We ran r²SCAN+rVV10 on ordered BaSe0.2S0.8 in Immm (at T = 300 K) and found that its frequency below which heat is carried (50%) is 35 cm-1 and its frequency below which heat is carried (90%) is 85 cm-1.

When K2PdS2O8 in P-1 (at T = 300 K) is calculated with r²SCAN, the frequency below which heat is carried (50%) is 39 cm-1 and the frequency below which heat is carried (90%) is 291 cm-1.

We ran r²SCAN on phi-Al10Mn3 (at T = 300 K) and found that its frequency below which heat is carried (50%) is 89 cm-1 and its frequency below which heat is carried (90%) is 204 cm-1.

We ran r²SCAN on Y2OS2 in P21/c (at T = 600 K) and found that its frequency below which heat is carried (50%) is 55 cm-1 and its frequency below which heat is carried (90%) is 170 cm-1.